Computed values

VZrS4, nanosheet by r²SCAN -> N(E) within ~0.4 eV of EF 0.373 states/eV per atom, spin polarization around the Fermi energy 91.42 %, maximum atom-resolved spin moment 1.123 Bohr magnetons
MoTe4Br (space group P-1) by HSE06@PBE -> calculated bandgap energy 1.2 eV
PtSnSe4, nanosheet by GGA-PBEsol -> orientationally averaged effective hole mass (harmonic average) 0.428 m_e
Ni3Co3Fe2 (space group P-4m2) by PET-OMat-S (machine-learned potential) -> Voigt–Reuss–Hill shear modulus 87.08 GPa, isotropic Young's modulus in the Voigt–Reuss–Hill (VRH) scheme 224.1 GPa, elastic constant C11 235.8 GPa, elastic constant C12 135.7 GPa, elastic constant C13 149.4 GPa, elastic constant C33 237.7 GPa
YLu2F9 (space group P-3m1) by GGA-PBEsol -> lattice parameter a 3.844 angstrom, c 12.73 angstrom
Ru2Rh (space group P-3m1), (10-11) face, film thickness 11.0 Å by PET-MAD-S 1.6 (machine-learned potential) -> surface formation energy 3.0 J m-2
3R-molybdenum disulphide, nanosheet, 2-layer-thick film by DFT-LDA (remark: doubtful) -> electron affinity 4.4 eV [observed: MoS2 (P63/mmc): electron affinity = 4 eV]
NbZrCN (space group R3m), (11-20) face, film thickness 4.8 Å by GGA-PBEsol (remark: doubtful) -> N(E) within ~0.2 eV of EF 0.443 states/eV per atom